| Compound | System | Functional | Remark | (+1/0) charge transition level above the VBM of amorphous La₂O₃ [eV] |
|---|---|---|---|---|
| interstitial H near the interface of amorphous La2O3 on amorphous SiO2 | 3.5 Å into the amorphous SiO2 from interface 2, bonded to 1 O at charge +1, bonded to 1 Si at charge -1 | HISS | one site in one model; a metastable level in HSE06; includes a wider rearrangement of the stack; the same calculation in HSE06 missed its lab check | 5.31 |